Calculated properties

formula	case	method	result
gaseous GaMe2(NSi2H6)⁺	doublet, cation of: (disilylamido)dimethylgallium	ωB97X-D3(BJ)	zero-point energy 3.485 eV
gaseous CuCp2⁺	singlet, rearranged, cation of: bis(cyclopentadienyl)copper	ωB97X-D3(BJ)	zero-point energy 4.649 eV
gaseous NbOF2⁺	singlet, cation of: difluorooxoniobium	ωB97X-D3(BJ)	zero-point energy 0.212 eV
gaseous GeHEt	name: ethylhydridogermanium	ωB97X-D3(BJ)	zero-point energy 1.923 eV
gaseous CF3CHFCHF2⁻	doublet, much stretched, anion of: 1,1,1,2,3,3-hexafluoropropane	ωB97X-D3(BJ)	zero-point energy 1.446 eV
gaseous SnCl4(NCMe)⁻	doublet, in loosely held pieces, anion of: (acetonitrile)tetrachlorotin	ωB97X-D3(BJ)	zero-point energy 1.363 eV
gaseous Nb(OEt)3	name: triethoxoniobium	ωB97X-D3(BJ)	zero-point energy 5.757 eV
gaseous GaCl2(StBu)	name: (tert-butanethiolato)dichlorogallium	ωB97X-D3(BJ)	zero-point energy 3.476 eV
gaseous LuCl2	name: lutetium dichloride	ωB97X-D3(BJ)	zero-point energy 0.047 eV
gaseous GeClBr⁺	doublet, cation of: bromochlorogermylene	ωB97X-D3(BJ)	zero-point energy 0.058 eV
gaseous GaHBr⁻	singlet, anion of: bromohydridogallium	ωB97X-D3(BJ)	zero-point energy 0.134 eV
gaseous Mo(O)Me⁺	triplet, cation of: methyloxomolybdenum	ωB97X-D3(BJ)	zero-point energy 1.019 eV; min. harmonic vib. freq. 36 cm^-1; maximum harmonic vibrational wavenumber 3167 cm^-1
gaseous Si(OtBu)3⁻	singlet, anion of: tris(tert-butoxo)silicon	ωB97X-D3(BJ)	zero-point energy 10.319 eV
gaseous ZnCl2⁻	doublet, anion of: zinc dichloride	ωB97X-D3(BJ)	zero-point energy 0.042 eV
gaseous SnH2(NHMe2)	name: (dimethylamine)dihydridotin	ωB97X-D3(BJ)	zero-point energy 2.941 eV
gaseous BCl2(NEtMe)	name: dichloro(ethylmethylamino)borane	ωB97X-D3(BJ)	zero-point energy 3.259 eV